crystal; symmetry; functional; energy of formation [eV per atom]; lab value
Zr6RuIn2; P-62m; SevenNet-l3i5 (machine-learned potential); -0.30; -
WO2Br2; P4/mmm; DFT (PBEsol); -1.54; WO2Br2 (phase not stated): formation enthalpy = -170.3 kcal/mol, or -1.477 eV/atom (298 K)